Calculated properties

According to r2SCAN+SOC + Boltzmann transport with a constant relaxation time, YPd (Cmcm, #63) (crystal structure from r2SCAN, cell edges a, c, b in order of increasing length) (remark: the same calculation in r2SCAN missed its lab check on Hall coefficients for a constant mean free path; the mean Hall coefficient's sign depends on the scattering that is assumed; so anisotropic that a polycrystal's value can lie far from the mean) has a normal Hall coefficient at 295 K (low field along a, negative for n-type conduction) of -0.581 ×10⁻¹⁰ m³/C, an ordinary Hall coefficient R0 at 295 K in a weak field parallel to b (negative for electron-like carriers) of 0.272 ×10⁻¹⁰ m³/C, an ordinary part of the weak-field Hall coefficient at 295 K for H//c (RH < 0 if electron-like) of -0.599 ×10⁻¹⁰ m³/C and a 295 K ordinary Hall coeff. (low field, avg. over directions, − for electrons, + for holes) of -0.303 ×10⁻¹⁰ m³/C.